| formula | space group | method | result |
|---|---|---|---|
| Co₂IrPd | P4/mmm, No. 123 | r2SCAN meta-GGA | average QTAIM atomic volume of Co 10.3 Å³; average QTAIM atomic volume of Ir 16.4 Å³; average QTAIM atomic volume of Pd 15.6 Å³ |
| La₄AsTe₂S | P2/m, No. 10 | r²SCAN+rVV10 | average QTAIM atomic volume of La 23.9 Å³; average QTAIM atomic volume of As 34.6 Å³; average QTAIM atomic volume of Te 41.9 Å³; average QTAIM atomic volume of S 29.6 Å³ |
| KNaCe2Se4 | P2/m | r²SCAN+rVV10 | average QTAIM atomic volume of K 20.1 Å³; average QTAIM atomic volume of Na 10.8 Å³; average QTAIM atomic volume of Ce 21.4 Å³; average QTAIM atomic volume of Se 40.5 Å³ |
| cubic Laves phase GdMg₂ | - | r2SCAN meta-GGA | average QTAIM atomic volume of Gd 28.5 Å³; average QTAIM atomic volume of Mg 25.5 Å³ |